1. GeMg4Se4Te [#87]: PET-OMat-S (machine-learned potential) formation enthalpy -0.94 eV per atom
2. PtS2Se2V [#6]: OFR2 (remark: doubtful: it includes the strain energy of another functional's geometry) formation enthalpy -0.61 eV per atom
3. BrClO8Sb4Sc2 [#139]: PBEsol formation enthalpy -2.07 eV per atom
4. As2IrMnSr [#22]: MACE-MPA-0 (machine-learned potential) formation enthalpy -0.61 eV per atom
5. AuGaSe2 [Ibam]: LDA (remark: doubtful: it includes the strain energy of another functional's geometry) formation enthalpy -0.18 eV per atom
6. B2BaO6Pb [#148]: N12 formation enthalpy -2.20 eV per atom
7. Cd3MgS2Te2 [#6]: r²SCAN formation enthalpy -0.78 eV per atom
8. B3Hf2 [#63]: MS-PBEl formation enthalpy -0.90 eV per atom
9. BiTe4Tl3 [#139]: PBEsol formation enthalpy -0.18 eV per atom
10. MgSc2SiO6 [R-3]: HSE06 (remark: doubtful: it includes the strain energy of another functional's geometry) formation enthalpy -3.23 eV per atom
11. CrMn2MoRh12 [#139]: PBEsol formation enthalpy -0.16 eV per atom
12. BiPd5 [#67]: HSE06 (remark: doubtful: it includes the strain energy of another functional's geometry) formation enthalpy -0.35 eV per atom
13. IrNi2Sn [#123]: PBEsol formation enthalpy -0.14 eV per atom
14. AsCd2Sb3Sn2 [#5]: LDA (remark: doubtful: it includes the strain energy of another functional's geometry) formation enthalpy 0.01 eV per atom
15. AlGeSb [#164]: MACE-MPA-0 (machine-learned potential) formation enthalpy 0.02 eV per atom
16. Pt2S2Se4Zr [#156]: vdW-DF3-opt1 (remark: doubtful: it includes the strain energy of another functional's geometry) formation enthalpy -0.80 eV per atom